Simulation summary

Crystal; Space group; System; Functional; Remark; Result
Nb2S2SeTe; -; sheet; LDA; -; density of states within about 0.2 eV of the Fermi level 0.802 states/eV per atom
H3 O4 P1; Cm, No. 8; -; HSE06+D3; -; computed smallest direct gap 8.200 eV
Ba2 O8 Si3; P2₁, No. 4; under biaxial strain of +1.5% in the (001) plane; HSEsol+SOC; doubtful; hole mass (harmonic mean over directions) 4.843 m_e
Ba1 Mo1 Se3; P6₃/mmc, No. 194; under 2 GPa; PBEsol; -; volume 23.9 Å³ per atom
YScAl4; Pmma; -; SevenNet-l3i5 (machine-learned potential); -; "shear modulus (Hill average) 38.09 GPa; Young's modulus (Hill average) 98.78 GPa; Poisson's ratio (Hill average) 0.297; longitudinal speed of sound in a polycrystal 6.170 km/s; transverse speed of sound in a polycrystal 3.316 km/s; elastic Debye temperature 410.8 K"
rock-salt HgO; Fm-3m; started as I4/mmm; RPA@r²SCAN; doubtful: it includes the strain energy of another functional's geometry; energy relative to the rocksalt structure -0.11 meV/atom
H1 In1 Se1; P1̄, No. 2; -; HSEsol; -; computed smallest direct gap 2.074 eV
CsInZnSe2; Cmme; -; r²SCAN+SOC; -; formation energy -0.80 eV per atom
Ga2 Mg1 S1 Se3; P1, No. 1; uniaxial strain ε = -1% along [001]; HSE06; doubtful: two programs disagree under PBEsol; shortest distance from Ga to its first shell of neighbours 2.293 Å
TiCoNi2; P4/mmm; on the lattice of TiNi2Pd; SevenNet-0 (machine-learned potential); doubtful: it relaxed to a cell whose proportions differ from the given one's by over 8%; "elastic constant C44 70.74 GPa; Poisson's ratio (Hill average) 0.380; longitudinal speed of sound in a polycrystal 5.126 km/s; transverse speed of sound in a polycrystal 2.257 km/s; elastic Debye temperature 323.9 K"
Be1 Cd3 Se1 Te3; Amm2, No. 38; -; WC; -; mean electron effective mass 0.09 electron masses
ordered HfGa₀.₅Al₁.₅; R3̄m, No. 166; -; HSE06; -; volume 17.0 Å³ per atom